AM05 predicts that Al1 B6 N4 P3 (R3m, No. 160) (remark: doubtful: it includes the strain energy of another functional's geometry) has a formation enthalpy of -0.58 eV per atom. PET-OMAD-S (machine-learned potential) gives N1 Ta1 W1 (P4/nmm, No. 129) a formation enthalpy of -0.86 eV per atom. HSE06 predicts that Ca1 Lu1 S1 Se1 (R3m, No. 160) has a formation enthalpy of -2.05 eV per atom. LDA gives Br5 Cs2 Rb2 Tl1 (C2, No. 5) (remark: doubtful: it includes the strain energy of another functional's geometry) a formation enthalpy of -1.79 eV per atom.